{"formula": "missing O atom with H added, near the boundary of amorphous HfO2 on amorphous In3GaZn2O8", "case": "a-In3GaZn2O8 side of interface 1, d = 2.9 Å", "xc": "HISS", "remark": "one site in one model; not checked against measurements", "binding energy Eb referenced to an isolated H atom, positive for a bound state, with the defect charge unchanged at +1 [eV]": 2.92, "energy released on binding a free H atom, with the Fermi level at the conduction-band minimum of amorphous In3GaZn2O8 [eV]": 2.66}
{"formula": "O dangling bond (backed by one Si) with added H near the interface of SiO2 on Si(111)", "case": "a-SiO2 side of interface 1, d = 4.2 Å", "xc": "DFT (r2SCAN)", "remark": "one site in one model; the defect moves or rebonds away from this site; a lower structure may be missing; the same calculation in HSE06 missed its lab check", "H binding energy with respect to the isolated atom, Fermi energy at the valence-band edge of Si (positive if binding is favourable) [eV]": 2.68, "energy gained on binding a free hydrogen atom when the Fermi level lies at silicon mid-gap [eV]": 3.05, "Eb vs. free H atom (EF = EC of Si, positive if bound) [eV]": 3.43}
{"formula": "near-interface Ga vacancy with added H in an amorphous Al2O3/amorphous InGa3Zn2O8 stack", "case": "a-InGa3Zn2O8 side of interface 1, d = 2.2 Å", "xc": "DFT (r2SCAN)", "remark": "one site in one model; not checked against measurements", "binding energy with respect to atomic H (positive = exothermic binding) at EF = EV of amorphous InGa3Zn2O8 [eV]": 4.97}
{"formula": "P on Si's site with added H near the interface of HfO2/SiO2 on Si0.75Ge0.25(001) strained to Si", "case": "Si0.75Ge0.25 side, 3.1 Å from interface 1, i.e. the upper (001) face of Si0.75Ge0.25 meeting SiO2", "xc": "HISS", "remark": "one site in one model; the passivant doesn't stay bonded at the defect; not checked against measurements", "hydrogen binding energy referenced to the free atom (Fermi energy at the Si0.75Ge0.25 valence-band maximum, positive if favourable) [eV]": 0.96, "Eb vs. free H atom (EF = Ev + Eg/2 in Si0.75Ge0.25, > 0 if bound) [eV]": 1.54, "energy released on binding a free H atom with the Fermi level at the bottom of the Si0.75Ge0.25 conduction band [eV]": 2.12}
{"formula": "Sn on In's site with added H near the interface of amorphous Al2O3 on amorphous In3GaZn2O8", "case": "2.4 Å into the amorphous In3GaZn2O8 from interface 1", "xc": "hybrid DFT (HSE06)", "remark": "one site in one model; not checked against measurements", "binding energy with respect to atomic H (positive = exothermic binding) at EF = EV of amorphous In3GaZn2O8 [eV]": 5.27, "Eb(H) at EF = midgap of a-In3GaZn2O8 (vs. free H atom, Eb > 0 means bound) [eV]": 4.14, "energy released on binding a free H atom, with the Fermi level at the conduction-band minimum of amorphous In3GaZn2O8 [eV]": 3.01}
{"formula": "N_O accompanied by added H near the interface of an a-SiO2 layer on a-InGaZnO4 (model #2)", "case": "a-SiO2 side of interface 1, d = 1.8 Å", "xc": "HISS", "remark": "one site in one model; includes a wider rearrangement of the stack; the passivant doesn't stay bonded at the defect; not checked against measurements", "binding energy Eb referenced to an isolated H atom, positive for a bound state, with the defect charge unchanged at +3 [eV]": 5.52}
{"formula": "missing O atom with H added, near the boundary of amorphous HfO2 on amorphous In2O3", "case": "a-In2O3 side of interface 1, d = 6.5 Å", "xc": "DFT (r2SCAN)", "remark": "one site in one model; not checked against measurements", "binding energy Eb referenced to an isolated H atom, positive for a bound state, with the defect charge unchanged at +1 [eV]": 2.91}
{"formula": "O dangling bond (backed by one Hf) with added H near the interface of amorphous HfO2 on monolayer WSe2", "case": "a-HfO2 side of interface 1, d = 1.3 Å", "xc": "HSE06+D3(BJ)", "remark": "one site in one model; a lower structure may be missing; not checked against measurements", "binding energy Eb referenced to an isolated H atom, positive for a bound state, with the defect charge unchanged at 0 [eV]": 5.42, "binding energy (positive if bound) relative to a free H atom (Fermi level at the VBM of monolayer WSe2) [eV]": 5.07, "binding energy (positive if bound) relative to a free H atom (Fermi level at mid-gap of monolayer WSe2) [eV]": 4.50, "binding energy (positive if bound) relative to a free H atom (Fermi level at the CBM of monolayer WSe2) [eV]": 3.63}
{"formula": "Si dangling bond (backed by two C and one N) with added H near the interface of nitrided SiO2 on 4H-SiC(11-20)", "case": "interface 2, depth 0.7 Å on the 4H-SiC side", "xc": "hybrid DFT (HSE06)", "remark": "one site in one model; a lower structure may be missing; this method missed its lab check", "binding energy Eb referenced to an isolated H atom, positive for a bound state, with the defect charge unchanged at 0 [eV]": 3.91, "energy gained on binding a free H atom with the Fermi level at the top of the 4H-SiC valence band [eV]": 2.50, "H binding energy relative to the gas-phase atom (positive when bound, EF midway between the VBM and CBM of 4H-SiC) [eV]": 3.91, "binding energy with respect to free atomic hydrogen for a Fermi level at the 4H-SiC conduction-band edge (positive means favourable) [eV]": 3.54}
{"formula": "O vacancy with added H near the interface of Al2O3 on GaN(0001)", "case": "0.8 Å from the Ga-face GaN (0001) interface (interface 1) into the amorphous Al2O3", "xc": "HISS", "remark": "one site in one model; a lower structure may be missing; the passivant doesn't stay bonded at the defect; includes a wider rearrangement of the stack; its depth differs with its charge; not checked against measurements", "hydrogen binding energy referenced to the free atom (Fermi energy at the GaN valence-band maximum, positive if favourable) [eV]": 4.81}
{"formula": "missing O atom with H added, near the boundary of amorphous Al2O3 on amorphous InGaZn4O7", "case": "a-InGaZn4O7 side of interface 2, d = 0.2 Å", "xc": "HISS", "remark": "one site in one model; a lower structure may be missing; the passivant doesn't stay bonded at the defect; includes a wider rearrangement of the stack; not checked against measurements", "binding energy with respect to atomic H (positive = exothermic binding) at EF = EV of amorphous InGaZn4O7 [eV]": 6.25, "Eb(H) at EF = midgap of a-InGaZn4O7 (vs. free H atom, Eb > 0 means bound) [eV]": 4.55}
{"formula": "Si dangling bond (backed by two N and one O) with added H near the interface of Si4O5N2 on Si(001)", "case": "a-Si4O5N2 side of interface 1, d = 1.9 Å", "xc": "HISS", "remark": "one site in one model; a lower structure may be missing; not checked against measurements", "binding energy Eb referenced to an isolated H atom, positive for a bound state, with the defect charge unchanged at 0 [eV]": 4.17, "H binding energy with respect to the isolated atom, Fermi energy at the valence-band edge of Si (positive if binding is favourable) [eV]": 2.88, "energy gained on binding a free hydrogen atom when the Fermi level lies at silicon mid-gap [eV]": 3.59, "Eb vs. free H atom (EF = EC of Si, positive if bound) [eV]": 4.17}
{"formula": "dangling bond on twofold Si-coordinated N with H added near the Si3N4/Si(001) interface", "case": "a-Si3N4 side of interface 2, d = 4.1 Å", "xc": "HISS", "remark": "one site in one model; a lower structure may be missing; not checked against measurements", "binding energy Eb referenced to an isolated H atom, positive for a bound state, with the defect charge unchanged at 0 [eV]": 4.73, "H binding energy with respect to the isolated atom, Fermi energy at the valence-band edge of Si (positive if binding is favourable) [eV]": 4.61, "energy gained on binding a free hydrogen atom when the Fermi level lies at silicon mid-gap [eV]": 3.90, "Eb vs. free H atom (EF = EC of Si, positive if bound) [eV]": 3.20}
{"formula": "substitutional N at the O site with added H near the interface between amorphous Al2O3 and bixbyite In2O3(001)", "case": "7.2 Å deep in bixbyite-phase In2O3, relative to interface 1", "xc": "DFT (r2SCAN)", "remark": "one site in one model; the passivant doesn't stay bonded at the defect; not checked against measurements", "binding energy Eb referenced to an isolated H atom, positive for a bound state, with the defect charge unchanged at +2 [eV]": 3.26, "binding energy Eb referenced to an isolated H atom, positive for a bound state, with the defect charge unchanged at +1 [eV]": 3.90}
{"formula": "As dangling bond (backed by one Al, one Ga and one In) with added H near the interface of Al2O3 on As-terminated In0.5Ga0.5As(001)", "case": "interface 2: In0.5Ga0.5As(001)/Al2O3, lower In0.5Ga0.5As face, As termination, 0.8 Å into In0.5Ga0.5As", "xc": "DFT (r2SCAN)", "remark": "one site in one model; a lower structure may be missing; not checked against measurements", "energy released on binding a free H atom with the Fermi level at the bottom of the In0.5Ga0.5As conduction band [eV]": 2.58}
{"formula": "a Si dangling bond (backed by three C) with added H near the interface of Al2O3 on 4H-SiC(0001)", "case": "0.9 Å into the 4H-SiC from interface 1, the Si face, (0001), of 4H-SiC against Al2O3", "xc": "DFT (r2SCAN)", "remark": "one site in one model; a lower structure may be missing; the same calculation in HSE06 missed its lab check", "binding energy Eb referenced to an isolated H atom, positive for a bound state, with the defect charge unchanged at 0 [eV]": 3.77, "energy gained on binding a free H atom with the Fermi level at the top of the 4H-SiC valence band [eV]": 2.63, "H binding energy relative to the gas-phase atom (positive when bound, EF midway between the VBM and CBM of 4H-SiC) [eV]": 3.77, "binding energy with respect to free atomic hydrogen for a Fermi level at the 4H-SiC conduction-band edge (positive means favourable) [eV]": 3.29}